Computed values

Compound & Space group & Functional & Result \\
\hline
Li2RuO3 & C2/m & r²SCAN & ratio of bulk to shear moduli (K/G) 1.59; longitudinal speed of sound 6.78 km s⁻¹; shear-wave speed c_s 3.96 km s⁻¹; Debye-averaged speed of sound 4.40 km s⁻¹; Debye temperature θ_D 636 K; κ_ph,min 1.9 W/m·K \\
Sc2HfSb3 & I4/mmm & r2SCAN+rVV10 & Drude plasma energy ħΩ_p 3.98 eV; root-mean-square Fermi velocity 6.83 ×10⁵ m/s; resistivity–mean free path product (ρλ) 21.8 ×10⁻¹⁶ Ω m²; lowest plasma frequency ω_p 3.89 eV; ħω_p (max) 4.15 eV; ρ_0λ along the best axis 21.8 ×10⁻¹⁶ Ω m² \\